crystal, space group, theory, result
C15H9NO6, P-1, r2SCAN+rVV10, mean Bader charge (C) 0.23 e; mean Bader charge (H) 0.23 e; mean Bader charge (O) -0.98 e; mean Bader charge (N) 0.29 e
Fe2RhPt, Pmmm, DFT (r2SCAN), mean Bader charge (Fe) 0.74 e; mean Bader charge (Rh) -0.59 e; mean Bader charge (Pt) -0.90 e
MgZn2MoN4, I-42m, DFT (r2SCAN), mean Bader charge (Mg) 1.71 e; mean Bader charge (Zn) 1.13 e; mean Bader charge (Mo) 2.25 e; mean Bader charge (N) -1.55 e
Rb2Y2PaS6, C2/m, r2SCAN+rVV10, mean Bader charge (Rb) 0.82 e; mean Bader charge (Y) 2.03 e; mean Bader charge (Pa) 2.24 e; mean Bader charge (S) -1.33 e
CuPtSbS3, P212121, DFT (r2SCAN), mean Bader charge (Cu) 0.56 e; mean Bader charge (Pt) 0.19 e; mean Bader charge (Sb) 1.18 e; mean Bader charge (S) -0.64 e
Ta4Nb5Rh2, C2/m, DFT (r2SCAN), mean Bader charge (Ta) 0.27 e; mean Bader charge (Nb) 0.33 e; mean Bader charge (Rh) -1.35 e
TlMnInBr6, P-31c, r2SCAN+U+rVV10, mean Bader charge (Tl) 0.72 e; mean Bader charge (Mn) 1.36 e; mean Bader charge (In) 1.54 e; mean Bader charge (Br) -0.60 e
In3PTe3, Pmn21, r2SCAN+rVV10, mean Bader charge (In) 0.85 e; mean Bader charge (P) -0.94 e; mean Bader charge (Te) -0.54 e